First-principles data

Within r2SCAN+rVV10, In2Ge2ScGaTe6 in C2 is found to have a formation energy of -0.42 eV/atom.